Simulation summary

[B2GP-PLYP-D3(BJ)//ωB97X-D3(BJ)] gaseous TaF5(SMe2), name: (dimethyl sulfide)pentafluorotantalum (remark: not checked against measurements): vertical IP = 10.59 eV, adiabatic ionization energy (AIE) with the cation as a loose complex of fragments = 9.26 eV, EA_adiab = 0.59 eV, VDE of the anion = 1.31 eV
[DFT-r2SCAN] amorphous InGaZnO4 (cooled at 270 K/ps), O atom (of a hydroxyl; neighbours Zn at 2.09 Å (which has 4 O), In at 2.28 Å (6 O), In at 2.52 Å (6 O); H at 0.977 Å; 0.98 Å from the defect) at interstitial H (charge +1; as a hydroxyl; nearest metals Zn at 2.4 Å, Zn at 2.6 Å, In at 2.7 Å, Ga at 3.0 Å and In at 3.0 Å) (remark: not checked against measurements; a learned potential made the glass; includes a lasting rearrangement of the glass; without the cell's charged background, about 0.2 eV higher per unit of positive charge; with the core hole its sign may differ): initial-state O 1s core-level binding energy shift relative to the O average in the defect-free film = 0.36 eV, initial-state O 1s core-level shift (CLS) from the same atom's binding energy in the pristine structure = 0.58 eV
[PBEsol with a finer k-mesh on r2SCAN+rVV10 geometries] tetragonal P42/nmc ZrO2 (100) film sandwiched between W(110) electrodes under short-circuit conditions, 8 cation planes thick, clamped to the polar phase's lattice, pseudocubic indices, fourfold axis in the plane along the polar phase's long axis, bcc W strained to fit the film, abrupt single-domain model (remark: the same calculation in HSE06 missed its lab check): interfacial EC − EF (top and bottom average) = 0.70 eV, mean VBO of the two electrode interfaces (EF − EV) = 3.35 eV
[DFT-r2SCAN] a-InGaZnO (In:Ga:Zn = 5:1:3), Ga atom (neighbours O at 1.89, 1.91, 2.00 and 2.03 Å; H at 1.73 Å; nearest metal In at 3.08 Å; 1.73 Å from the defect) at an O vacancy holding two H (charge +2; as one H on metal and a hydroxyl; the missing O was bonded to 3 In and 1 Ga; nearest metals Ga at 1.8 Å, In at 2.3 Å, In at 2.3 Å, In at 2.3 Å and In at 3.5 Å) (remark: not checked against measurements; a learned potential made the glass; without the cell's charged background, about 0.2 eV higher per unit of positive charge; with the core hole its sign may differ): initial-state Ga 1s core-level binding energy shift relative to the Ga average in the defect-free film = 0.64 eV, initial-state Ga 1s core-level shift (CLS) from the same atom's binding energy in the pristine structure = 0.58 eV
[transition-state theory on rev-vdW-DF2//r2SCAN+rVV10 (no better than guessing on published processes)] adsorbate-free Ru(0001) against model SiOCH (methylated a-SiO2, 2.8 Si-bound CH3 and 1.4 OH per square nanometre), initial uptake of bis(ethylcyclopentadienyl)ruthenium after the inhibitor benzotriazole (100 Pa; a layer with a one-molecule gap in each cell wherever it stays), p_precursor = 10 Pa (remark: this method missed its lab check on sticking probabilities; first steps on ideal surfaces, not a film's selectivity; one patch of a glass that a learned potential made; the slab may have a lower form; this approach missed its lab check on selectivity; uptake on Ru(0001) may be too high; uptake on SiOCH may be too high): log10(R_Ru(0001)/R_SiOCH) for uptake at 250 °C = 17.8, log10(R_Ru(0001)/R_SiOCH) for uptake at 350 °C = 15.0
[HSE06//r2SCAN+rVV10] HCl-treated amorphous HfO2 with 5.0 HCl/nm² adsorbed on a surface that started with 6.7 OH/nm², reaction HCl(g) → HCl(surface, split or whole), simulation cell with a 1.20 nm² cross-section parallel to the surface (remark: not checked against measurements; a rebuilt layer, which a real surface needn't reach; one patch of a glass that a learned potential made): ΔEr averaged over coverage from 0 to this value = -0.95 eV, interval-averaged reaction energy (coverage from 3.3/nm² to the current coverage) = -0.63 eV
[rev-vdW-DF2] Ru(EtCp)2 adsorbed on bare Ir(111), coverage 0.98 per nm², reacted: split into RuC14H17 (on Ir) and H (on Ir), 4 Ru-C, 1 C-C and 1 C-H bonds opened (remark: the same calculation in r2SCAN+rVV10 missed its lab check; other products may be lower): reaction energy for chemisorption from the gas, with reaction at the surface (negative = exothermic) = -3.35 eV
[DFT-r2SCAN] rutile SnO2 (P42/mnm), F on O's site next to N on O's site, in its lowest form at each charge (remark: not checked against measurements): lowest eigenvalue of the elastic dipole tensor in charge state 0 (positive for lattice expansion) = 0.8 eV, middle principal value of the elastic dipole tensor Pij at q = 0 (positive = expands the crystal) = 5.4 eV, largest eigenvalue of the defect force-dipole tensor at charge 0 (positive when the defect expands the lattice) = 7.8 eV
[ωB97M-V//ωB97X-D3(BJ)] gas-phase dissociation Zr(NH2)2(NMe2)2⁻ → Zr(NH2)(NMe2)2 + NH2⁻ (remark: not checked against measurements; more diffuse functions might bind the anion more; the ion is at best metastable): energy of dissociation at 0 K = 3.10 eV
[DFT-r2SCAN] amorphous In-Ga-Zn oxide (In:Ga:Zn = 4:1:1), O atom (bonded to 2 In and 1 Ga at 1.80 to 2.14 Å), defect-free, quenched sample 4 (remark: such values missed their lab check; a learned potential made the glass): C_Q (e²qQ/h) of ¹⁷O = 4.95 MHz, electric field gradient asymmetry parameter = 0.61
[ωB97X-D3(BJ)] the gas-phase ligand exchange InCl3 + AlH3 → InHCl2 + AlH2Cl: d(In–H) of the new bond in the first product = 1.69 angstrom, MBO(In–H) for the new bond in the first product = 0.95, partial atomic charge (Hirshfeld) on In in product 1 = 0.62 e, r(Al–Cl) for the bond formed in the second product = 2.10 angstrom, Al-Cl Mayer BO (bond formed, product 2) = 1.18, Al Hirshfeld charge (product 2) = 0.52 e
[HSE06 on r2SCAN+rVV10 geometries] substrate-free Hf0.5Zr0.5O2 film 8 cation layers thick, cut parallel to the (110) plane of the monoclinic P21/c crystal, 38 Å² in-plane cell with alternate Hf and Zr layers, 3 O removed and 3 NH substituted at each of the two surfaces (remark: not checked against measurements; sensitive to the arrangement of H; the k-mesh can miss a band edge): ionisation energy I (mean of top and bottom faces) = 5.62 eV, electron affinity averaged over both surfaces = 1.16 eV, theoretical electronic band gap (counting any surface states) = 4.46 eV
[PBE0-D3(BJ)] gas-phase reaction [In(NMe2)3]2 → 2 In(NMe2)3 (remark: not checked against measurements): ΔH_298K of dissociation = 192.8 kJ/mol, ΔS(298 K, 1 bar) for the reaction = 220 J/(mol K)
[ωB97M-V//ωB97X-D3(BJ)] gaseous BO⁺, singlet, cation of: boron monoxide: Eel(S = 1) − Eel(S = 0) = 0.44 eV
[r2SCAN+rVV10] initially clean β-Si3N4(10-10) with 9.1 Cl/nm² adsorbed, reaction HCl(g) → Cl(surface) + 1/2 H2(g), simulation cell with a 1.32 nm² cross-section parallel to the surface (remark: not checked against measurements; a rebuilt layer, which a real surface needn't reach): ΔEr averaged over coverage from 0 to this value = -0.76 eV
[DFT-r2SCAN] a-InGaZnO (In:Ga:Zn = 10:1:1), In atom (bonded to 6 O; 2.70 Å from the defect) at interstitial H (charge -1; as a hydroxyl; nearest metals In at 2.4 Å, In at 2.5 Å, In at 2.6 Å, In at 2.7 Å and In at 2.9 Å) (remark: not checked against measurements; a learned potential made the glass; the structure isn't a minimum in HSE06; it may ionize in a larger cell; metals trap two of the electrons, and in HSE06 such forms are almost never as stable as charge +1; includes a lasting rearrangement of the glass; without the cell's charged background, about 0.2 eV higher per unit of positive charge; with the core hole its sign may differ): initial-state In 1s core-level binding energy shift relative to the In average in the defect-free film = 0.21 eV, initial-state In 1s core-level shift (CLS) from the same atom's binding energy in the pristine structure = 0.24 eV
[DFT-r2SCAN] amorphous In-Ga-Zn oxide (In:Ga:Zn = 3:1:2), In atom (bonded to 6 O; 3.05 Å from the defect) at interstitial H (charge -1; as H on metal; nearest metals Ga at 1.6 Å, Zn at 2.1 Å, In at 3.1 Å, Zn at 3.2 Å and In at 3.3 Å) (remark: not checked against measurements; a learned potential made the glass; usually not the lowest form at this charge; includes a lasting rearrangement of the glass; without the cell's charged background, about 0.2 eV higher per unit of positive charge; with the core hole its sign may differ): initial-state In 1s core-level binding energy shift relative to the In average in the defect-free film = 0.55 eV, initial-state In 1s core-level shift (CLS) from the same atom's binding energy in the pristine structure = 0.35 eV
[optB88-vdW//rev-vdW-DF2] reaction SiH2N(CH3)2* → SiHN(CH3)2* + H* on Si-terminated ZrSi2(021) (axes c < a < b) (remark: not checked against measurements): ΔrE for separately adsorbed species = -0.20 eV
[CCSD(T)//ωB97X-D3(BJ)] the gas-phase dissociative electron attachment e⁻ + WOI → WO⁻ + I (remark: not checked against measurements; some of this molecule's thresholds have a large triples correction; includes a large, rough spin-orbit shift): thermodynamic threshold (T = 0 K) = 2.02 eV
[LAK ΔSCF on r2SCAN geometries] monoclinic ZrO2(010) between TiN(001) electrodes, Zr atom (bonded to 5 O at 1.94 to 2.24 Å; 3.1 Å into the monoclinic ZrO2(010) from the electrode's outer plane) in a stack (remark: atoms' shifts narrowly missed their lab check; one small model of the interface; the stack has a lower, rebuilt form; the stack's own moments are left out; a final state screened by an electron from the metal, up to 1 eV under the poorly screened one; the oxide's binding energies are probably too high): Zr 3d binding-energy shift from gaseous ZrF4 (Fermi-level reference for the solid, vacuum-level reference for the gas) = -9.01 eV
[transition-state theory on r2SCAN+rVV10] TiN(111) with θ(O) = 1 at the next N sites and θ(H) = 1/3 on top of the O, inhibitor layer of butylphosphonic acid (bound by BuPO3H2 → BuPO3H2*), 1.62 nm² surface unit cell, packing density 0.6 molecules/nm² (remark: this method missed its lab check on layers' densities and losses): log10 of the molecular desorption rate constant in s⁻¹ at 150 °C = 1.1, log10 of the molecular desorption rate constant in s⁻¹ at 250 °C = 4.7, log10 of the molecular desorption rate constant in s⁻¹ at 350 °C = 7.1, log10 of the molecular desorption rate constant in s⁻¹ at 450 °C = 8.8
[LAK + Landauer transport] asymmetric 73° grain boundary (-1 0 4)/(2 0 1) in D022 Al3Ti (remark: the same calculation in r2SCAN missed its lab check on pure metals' clean boundaries; a form of nearly equal energy has another resistance): ASR (area-specific resistance) = 2.14 fΩ m², average electron reflection coefficient, incident from the (-1 0 4) grain = 51.9 %, average electron reflection coefficient, incident from the (2 0 1) grain = 54.8 %, areal Landauer conductance = 0.2494 ×10¹⁵ S/m²
[transition-state theory on optB88-vdW//r2SCAN+rVV10] amorphous SiO2 with 4.1 OH per 100 Å² of surface, W(CO)6 adsorbed on a full inhibitor layer of (dimethylamino)trimethylsilane (bound by SiMe3(NMe2) + H* → SiC3H9* + C2H7N; 2.8 per nm²), 1.45 nm² slab cell, gas phase at 10 Pa (remark: not checked against measurements; one patch of a glass that a learned potential made; the slab has a lower form; with estimated vibrations): log10 of the equilibrium site occupancy (fraction of sites) by the intact molecule at 250 °C, neglecting reactions = -6.4
[rev-vdW-DF2] elementary step RhCl(CO)2* → RhCl(CO)* + CO* on Rh(111) at an Cl precoverage of 3.0 nm⁻², 1.01 nm² of surface per periodic cell: breaking Rh-C bond distance at the TS = 2.25 angstrom, magnitude of the TS imaginary frequency with the slab atoms held fixed = 68 cm-1, q_Bader(ads) at the TS = -0.56 e, ZPE correction to the forward barrier = -0.03 eV
[ωB97X-D3(BJ)] gas-phase metathesis [Pt(acac)2] + AlH3 → [PtH(acac)] + AlH2(acac), acac: acetylacetonate: length of the first reactant's platinum–oxygen bond undergoing reaction = 1.99 angstrom, MBO(Pt–O) for the reacting bond in the first reactant = 1.21, Hirshfeld charge of Pt in the first reactant = 0.34 e, r(Al-H) for the reacting bond of reactant 2 = 1.59 angstrom, MBO(Al–H) for the reacting bond in the second reactant = 0.95, net atomic charge of Al in the second reactant from Hirshfeld analysis = 0.49 e
[r2SCAN+rVV10 on rev-vdW-DF2 geometries] clean (101) facet of anatase-phase TiO2, ordered monolayer of the amine C18H39N (R-NH2 → RNH2*, R = octadecyl), 5.17 molecules per square nanometre, with 2 in the computational cell (remark: this kind of calculation missed its lab check; such changes were mostly too negative): ΔΦ (vacuum level shift, no band bending) = -2.92 eV
[rev-vdW-DF2] the reaction SiCl2N(C(CH3)(NCH(CH3)2))(CH(CH3)2)* → SiClN(C(CH3)(NCH(CH3)2))(CH(CH3)2)* + Cl* on Si-terminated NiSi2(111) (remark: not checked against measurements): ΔrE for separately adsorbed species = -0.37 eV
[scalar-relativistic r2SCAN] single gas-phase pair of neutral Ge and Ta atoms, lowest state found, V(r)/(Z_1Z_2e²/4πε_0r) (remark: not checked against measurements; lacks spin-orbit coupling, which matters here): screening function at r = 1 Å = 0.00522, screening function at r = 1.1 Å = 0.00360, screening function at r = 1.2 Å = 0.00248, screening function at r = 1.3 Å = 0.00170, screening function at r = 1.4 Å = 0.00116, screening function at r = 1.5 Å = 0.000770
[r2SCAN+rVV10] an NbOI2-type monolayer of NbOI2, at +2% strain along the metal-oxygen chain axis with the other axis held, in a form with the cell's two metals shifted opposite ways, on the polar form's lattice (remark: not checked against measurements): energy referenced to the polar configuration = 10.46 meV per 8-atom cell
[DFT-PBEsol] polar orthorhombic (Pca21) Hf0.5Zr0.5O2 with Sb on 18.8% of the cation sites and compensating vacancies on 4.69% of the O sites, stress-free, one quasi-random Hf13Zr13Sb6O61 cell, single domain, axis 1 the long one and 3 along the polarization as counted from fluorite (remark: not checked against measurements): elastic constant C44 = 72 GPa, elastic constant C55 = 55 GPa, elastic constant C66 = 91 GPa
[DFT-HSE06] diamond cubic silicon, C interstitial defect neighboring B at a substitutional site, minimum-energy configuration at every charge state: transition level ε(1+/0) measured from the VBM = 0.13 eV, rate of change with pressure of ET − EV for the (+1/0) level = 11 meV/GPa, pressure coefficient of the (+1/0) transition level relative to the conduction band, as depth below the CBM = -29 meV/GPa
[PBE0-D3(BJ)//ωB97X-D3(BJ)] gas-phase dissociation SiCl(OMe)2 → SiCl(OMe) + OCH3 (remark: not checked against measurements): bond cleavage energy at 0 K = 2.82 eV